Computed values

## hafnium zirconate [Pc], W–H complex (W_Hf–H_i), polar orthorhombic phase, Hf and Zr in alternate (001) planes, charge 0, spin 1/2, about C1 symmetry, nucleus: Zr with 7 O at 2.04 to 2.26 Å, 3.49 Å from the atom with the most spin
DD-PBE0 on HSE06 geometries results
remark: hardly checked against measurements for such a metal; the isotropic part lacks core polarization
axial hyperfine parameter b of ⁹¹Zr (defined by A∥ = a + 2b): 0.40 MHz

## monoclinic zirconium(IV) oxide, Cl–N complex (Cl_O–N_O), charge +1, spin 1/2, on the O site with 3 Zr at a mean 2.09 Å and the O site with 3 Zr at a mean 2.09 Å, about C1 symmetry, nucleus: Zr with 5 O at 2.04 to 2.24 Å, 1 N at 2.16 Å and 1 Cl at 2.63 Å, 2.16 Å from the atom with the most spin
DD-PBE0 on HSE06 geometries results
remark: this charge is never the stable one; the isotropic part lacks core polarization
axial hyperfine parameter b of ⁹¹Zr (defined by A∥ = a + 2b): -0.75 MHz